{"compound": "Ni2CoPd", "space_group": "P-6m2", "method": "PBE", "mean Fermi velocity ⟨v_F⟩ [10⁵ m/s]": 2.656, "spin polarisation near the Fermi level [%]": -71.68, "largest atomic spin magnetic moment [μB]": 1.814, "unscreened plasma energy averaged over polarisation directions [eV]": 5.935, "in-plane Drude plasma frequency [eV]": 6.365, "unscreened plasma frequency along c [eV]": 4.963}
{"compound": "Janus PtSSe", "space_group": "P3m1", "method": "LDA", "mean Fermi velocity ⟨v_F⟩ [10⁵ m/s]": 4.093, "G_VRH [GPa]": 48.78, "polycrystalline Young's modulus (Hill) [GPa]": 122.1, "elastic constant C11 [GPa]": 218.7, "elastic constant C12 [GPa]": 74.87, "elastic constant C13 [GPa]": 54.87}
{"compound": "BiHg3", "space_group": "Fm-3m, No. 225", "method": "PBEsol", "mean Fermi velocity ⟨v_F⟩ [10⁵ m/s]": 7.994, "elastic constant C11 [GPa]": 43.01, "elastic constant C12 [GPa]": 58.89, "elastic constant C44 [GPa]": -13.57}
{"compound": "CuO2Sn", "space_group": "P4mm, No. 99", "method": "rev-vdW-DF2", "mean Fermi velocity ⟨v_F⟩ [10⁵ m/s]": 3.447}